Computed values

Calculations on ScSbSe₂S (#6) with r2SCAN+rVV10 yield a hole eff. mass (directional harmonic avg.) of 0.592 m_0 and an enthalpy of mixing ΔH_mix from the P21/m end members ScSbSe₃ and ScSbS₃ of 5.892 meV/atom.
Calculations on LiMgCl₂Br (#11) with DFT (PBEsol) (remark: doubtful) yield a hole eff. mass (directional harmonic avg.) of 1.458 m_0.
With DFT (PBEsol), we obtain for Rb4Mg4BiAs3 (I4mm) a hole eff. mass (directional harmonic avg.) of 0.526 m_0 and an enthalpy of mixing ΔH_mix from the P4/nmm end members RbMgAs and RbMgBi of 15.28 meV/atom.
Calculations on ordered Cs₀.₇₅Rb₀.₂₅MgP (#107) with r2SCAN meta-GGA (remark: doubtful) yield a hole eff. mass (directional harmonic avg.) of 0.862 m_0.
With GAM, we obtain for BeTlBr₃ (#12) a hole eff. mass (directional harmonic avg.) of 1.567 m_0.
Calculations on CsHgInCl₆ (#149) with HSE06 hybrid DFT (remark: doubtful) yield a hole eff. mass (directional harmonic avg.) of 4.378 m_0.
With LAK, we obtain for K₂LaBiSe₄ (#10) (remark: doubtful) a hole eff. mass (directional harmonic avg.) of 0.975 m_0.
With HSE06 hybrid DFT, we obtain for SbNO (#9) a hole eff. mass (directional harmonic avg.) of 2.530 m_0.
With optB86b-vdW, we obtain for Al₂BP₂As (#119) a hole eff. mass (directional harmonic avg.) of 0.296 m_0.
With DFT (PBEsol), we obtain for K₅AuCl₄ (#12) a hole eff. mass (directional harmonic avg.) of 2.001 m_0, a G_Hill of 8.87 GPa, a modulus of elasticity (Hill average) of 22.64 GPa, a Poisson's ratio (Hill) of 0.276 and a longitudinal wave velocity of the polycrystalline aggregate of 3.194 km s⁻¹.
Calculations on BaTeSe₂ (#15) with MGGAC yield a hole eff. mass (directional harmonic avg.) of 0.614 m_0.
Calculations on Na₅HCl₂F₂ (#12) with r2SCAN meta-GGA (remark: doubtful) yield a hole eff. mass (directional harmonic avg.) of 4.503 m_0.
With EV93, we obtain for Ca2ZnO3 (Cmc21) (remark: doubtful) a hole eff. mass (directional harmonic avg.) of 2.306 m_0.
Calculations on Cu₂CdSiSe₃Te (#8) with r2SCAN meta-GGA yield a hole eff. mass (directional harmonic avg.) of 0.269 m_0.
With DFT (PBEsol), we obtain for LiScAuAl (F-43m) a hole eff. mass (directional harmonic avg.) of 0.426 m_0, a G_Hill of 62.74 GPa, a modulus of elasticity (Hill average) of 155.6 GPa, an elastic stiffness constant C11 of 148.3 GPa and an elastic stiffness constant C12 of 75.46 GPa.
Calculations on Ti2Pd2GaSb (I-42d) with DFT-LDA yield a hole eff. mass (directional harmonic avg.) of 1.036 m_0.